Simulation summary

VMo4 (C2/m) was studied in GGA-PBEsol, where its N(E) within ~0.2 eV of E_F equals 0.534 states/eV per atom, its arithmetic mean of the Voigt and Reuss shear moduli equals 117.0 GPa, its VRH-averaged elastic modulus E equals 306.2 GPa, its isotropic Poisson ratio (VRH) equals 0.309, its longitudinal sound velocity v_l (polycrystalline) equals 6.591 km/s and its v_t (polycrystal) equals 3.468 km/s. The (110) surface of Ca4LaSe5 (I4/mmm) (8.9 Å film) was studied in SOGGA (remark: doubtful: it includes the strain energy of another functional's geometry), where its E_surf equals 0.50 J m⁻². An ultrathin sheet of monoclinic FeNb₂S₆ (No. 12) (2L) was studied in GGA-PBEsol, where its magnetic moment equals 0.24 μB per atom. Within r2SCAN meta-GGA, a neutral Cu vacancy (next to 3 Ag and 9 Cu) in Ag5Cu4 (P-3m1) (36-atom cell, Cu-rich) is found to have a defect formation enthalpy ΔH_f of 0.84 eV.